trigonal Sc2AgGa3 (No. 156) was studied in vdW-DF2, where its mean density of states in a window of roughly ±0.2 eV centred on E_F equals 0.292 states/eV per atom.